Simulation summary

K<sub>5</sub>CoO<sub>2</sub>Se in P4/mmm was studied in HSE06 with independent particles, at long wavelengths, where its zero-frequency IPA birefringence from the HSE06 band structure equals 0.089 and its long-wavelength refractive index (HSE06-IPA) equals 1.81.
Cu<sub>2</sub>InAlSe<sub>2</sub>S<sub>2</sub> in P1 was studied in HSE06 with independent particles, at long wavelengths, where its zero-frequency IPA birefringence from the HSE06 band structure equals 0.038 and its long-wavelength refractive index (HSE06-IPA) equals 2.52.
Within HSE06 with independent particles, at long wavelengths, Na5CoO2Se in P4/mmm is found to have a zero-frequency IPA birefringence from the HSE06 band structure of 0.108 and a long-wavelength refractive index (HSE06-IPA) of 1.88.
Within HSE06 with independent particles, at long wavelengths, wurtzite-stannite Cu<sub>2</sub>HgSiS<sub>4</sub> is found to have a zero-frequency IPA birefringence from the HSE06 band structure of 0.078 and a long-wavelength refractive index (HSE06-IPA) of 2.54.
Sr2AuSb in Fm-3m was studied in HSE06 with independent particles, at long wavelengths, where its zero-frequency IPA birefringence from the HSE06 band structure equals 0.000 and its long-wavelength refractive index (HSE06-IPA) equals 4.33.
Within HSE06 with independent particles, at long wavelengths, La2MgTiO6 in P21/c is found to have a zero-frequency IPA birefringence from the HSE06 band structure of 0.025 and a long-wavelength refractive index (HSE06-IPA) of 2.07.
SrSnTeO<sub>6</sub> in P312 was studied in HSE06 with independent particles, at long wavelengths, where its zero-frequency IPA birefringence from the HSE06 band structure equals 0.046 and its long-wavelength refractive index (HSE06-IPA) equals 1.76.